First-principles data

D022 NbAl3, sodium atom occupying an aluminum lattice site (site 2 of 2), x_Na = 6.67%
functional: r2SCAN-L
mean density of states in a window of roughly ±0.4 eV centred on E_F: 0.367 states/eV per atom

orthorhombic Sr2RhNi3Sb4 [C222, #21], palladium atom occupying a nickel lattice site (4-fold site), 1 of 9 replaced
functional: optB88-vdW
mean density of states in a window of roughly ±0.4 eV centred on E_F: 0.616 states/eV per atom

Hf3VAl2C2 [P3m1], neutral Al vacancy (next to 6 Al and 6 Hf), 32-atom cell
functional: MS0
mean density of states in a window of roughly ±0.4 eV centred on E_F: 0.423 states/eV per atom
spin polarisation in the vicinity of the Fermi level: 8.23 %
largest atomic spin magnetic moment: 0.888 Bohr magnetons

hexagonal CsPrS2 [P6_3/mmc, #194], neutral cesium monovacancy, 32 atoms per supercell
functional: PBEsol
mean density of states in a window of roughly ±0.4 eV centred on E_F: 1.451 states/eV per atom
spin polarisation in the vicinity of the Fermi level: 99.98 %
total spin moment per cell: 15 Bohr magnetons
largest atomic spin magnetic moment: 1.909 Bohr magnetons

tetragonal Au6Si [P4/mmm, #123], neutral nitrogen at an interstitial site, 28 atoms per supercell
functional: AM05
mean density of states in a window of roughly ±0.4 eV centred on E_F: 0.302 states/eV per atom

monoclinic RhIr2Te6 [C2/m, #12], bismuth atom occupying a tellurium lattice site (next to 3 Ir), x_Bi = 4.17%
functional: PBEsol
mean density of states in a window of roughly ±0.4 eV centred on E_F: 0.309 states/eV per atom

NaGe6 [Cmcm]
functional: HSE06
mean density of states in a window of roughly ±0.4 eV centred on E_F: 0.267 states/eV per atom

MnFeGe [P31m], Si substituting for Ge (next to 6 Fe and 3 Mn), 1 in 9
functional: PBEsol
mean density of states in a window of roughly ±0.4 eV centred on E_F: 0.837 states/eV per atom
spin polarisation in the vicinity of the Fermi level: -4.69 %
total spin moment per cell: 39.99 Bohr magnetons
largest atomic spin magnetic moment: 2.907 Bohr magnetons

orthorhombic SrMg2Au [Cmcm, #63]
functional: PBEsol
mean density of states in a window of roughly ±0.4 eV centred on E_F: 0.537 states/eV per atom

Sc2Zr3Zn2 [R3m], neutral Zn vacancy (next to 6 Sc, 3 Zn and 2 Zr), 28-atom cell
functional: LDA
mean density of states in a window of roughly ±0.4 eV centred on E_F: 0.901 states/eV per atom

WCoPt2 [I4/mmm], Zr substituting for W, 1 in 9
functional: r2SCAN+rVV10
mean density of states in a window of roughly ±0.4 eV centred on E_F: 0.863 states/eV per atom
spin polarisation in the vicinity of the Fermi level: -37.44 %
total spin moment per cell: 13.54 Bohr magnetons
largest atomic spin magnetic moment: 1.741 Bohr magnetons

cubic Mn3SnN [Pm-3m, #221], carbon atom occupying a nitrogen lattice site, 1 of 7 replaced
functional: r2SCAN
mean density of states in a window of roughly ±0.4 eV centred on E_F: 0.668 states/eV per atom
spin polarisation in the vicinity of the Fermi level: -56.44 %
total spin moment per cell: 73.77 Bohr magnetons
largest atomic spin magnetic moment: 3.349 Bohr magnetons

HfMoSb [I4/mmm]
functional: r2SCAN
mean density of states in a window of roughly ±0.4 eV centred on E_F: 0.284 states/eV per atom

monoclinic CoOs3Ga [Cm, #8]
functional: PBEsol
mean density of states in a window of roughly ±0.4 eV centred on E_F: 1.030 states/eV per atom
mixing energy relative to Os4Ga and Co4Ga in the I4/m structure: -4.200 meV per atom

tetragonal LaZnSi [I-4m2, #119], neutral lanthanum monovacancy (next to 8 Si and 4 Zn), 30 atoms per supercell
functional: HSE06
mean density of states in a window of roughly ±0.4 eV centred on E_F: 0.414 states/eV per atom

tetragonal MgIrSn [P4/nmm, #129]
functional: LDA
mean density of states in a window of roughly ±0.4 eV centred on E_F: 0.375 states/eV per atom

trigonal Ti6MnP2 [P31m, #157], tungsten atom occupying a titanium lattice site (12-fold site), 1 of 18 replaced
functional: HSE06
remark: doubtful: the cells may differ in a second way, such as a distortion that only some of them made, so their differences needn't come from the stated change
mean density of states in a window of roughly ±0.4 eV centred on E_F: 0.562 states/eV per atom

tetragonal ZrTi6N7 [I4/mmm, #139], chlorine atom occupying a nitrogen lattice site (site 1 of 4), x_Cl = 14.3%
functional: HSE06
mean density of states in a window of roughly ±0.4 eV centred on E_F: 0.338 states/eV per atom

rhombohedral Pt3GaO8 [R-3m, #166], mercury atom occupying a gallium lattice site, 1 of 4 replaced
functional: BEEF-vdW
mean density of states in a window of roughly ±0.4 eV centred on E_F: 0.576 states/eV per atom

monoclinic Ni3Al8 [C2/m, #12], neutral nickel monovacancy (next to 12 Al), 33 atoms per supercell
functional: HSE12s
mean density of states in a window of roughly ±0.4 eV centred on E_F: 0.363 states/eV per atom

HfZr3Sb2P2 [P3m1], neutral Hf-on-Sb antisite (next to 3 Hf and 3 Zr), 32-atom cell
functional: PBEsol
mean density of states in a window of roughly ±0.4 eV centred on E_F: 0.465 states/eV per atom

tetragonal Ti2CoPd [P4/mmm, #123], niobium atom occupying a titanium lattice site, 1 of 16 replaced
functional: r2SCAN
mean density of states in a window of roughly ±0.4 eV centred on E_F: 0.871 states/eV per atom
spin polarisation in the vicinity of the Fermi level: 18.73 %
total spin moment per cell: 6.297 Bohr magnetons
largest atomic spin magnetic moment: 1.400 Bohr magnetons

rhombohedral Pd3NiSe6 [R3, #146], bromine atom occupying a selenium lattice site (site 1 of 2), 1 of 24 replaced
functional: r2SCAN
remark: doubtful
mean density of states in a window of roughly ±0.4 eV centred on E_F: 0.488 states/eV per atom

cubic GdPd2In [Fm-3m, #225], hafnium atom occupying a gadolinium lattice site, 1 of 8 replaced
functional: r2SCAN
mean density of states in a window of roughly ±0.4 eV centred on E_F: 0.535 states/eV per atom
spin polarisation in the vicinity of the Fermi level: 1.45 %
total spin moment per cell: 50.96 Bohr magnetons
largest atomic spin magnetic moment: 7.115 Bohr magnetons

hexagonal HfAuAl [P6_3/mmc, #194], neutral aluminum monovacancy, 36 atoms per supercell
functional: BEEF-vdW
mean density of states in a window of roughly ±0.4 eV centred on E_F: 0.620 states/eV per atom

rhombohedral BaAu2Sn [R-3m, #166], zinc atom occupying a gold lattice site, 1 of 16 replaced
functional: HSE06
mean density of states in a window of roughly ±0.4 eV centred on E_F: 0.314 states/eV per atom

orthorhombic TaNb2W13 [Amm2, #38]
functional: SG4
mean density of states in a window of roughly ±0.4 eV centred on E_F: 0.417 states/eV per atom

tetragonal Au2AgSn [P4/mmm, #123], palladium atom occupying a silver lattice site, 1 of 8 replaced
functional: r2SCAN+SOC
mean density of states in a window of roughly ±0.4 eV centred on E_F: 0.300 states/eV per atom

hexagonal Ti4GaC2S [P-6m2, #187], mercury atom occupying a gallium lattice site, 1 of 4 replaced
functional: TASK
mean density of states in a window of roughly ±0.4 eV centred on E_F: 0.332 states/eV per atom

cubic Cr4GeSe8 [F-43m, #216], neutral selenium monovacancy (3-fold site), 26 atoms per supercell
functional: r2SCAN+rVV10
mean density of states in a window of roughly ±0.4 eV centred on E_F: 0.179 states/eV per atom
spin polarisation in the vicinity of the Fermi level: 40.19 %
total spin moment per cell: 24.31 Bohr magnetons
largest atomic spin magnetic moment: 3.242 Bohr magnetons

WFe4Zn [F-43m], neutral Fe-on-Zn antisite, 24-atom cell
functional: BLYP
mean density of states in a window of roughly ±0.4 eV centred on E_F: 0.985 states/eV per atom
spin polarisation in the vicinity of the Fermi level: -15.31 %
total spin moment per cell: 26.38 Bohr magnetons
largest atomic spin magnetic moment: 2.468 Bohr magnetons

tetragonal Hf3MnIr2 [P4/mmm, #123]
functional: PBEsol
mean density of states in a window of roughly ±0.4 eV centred on E_F: 0.530 states/eV per atom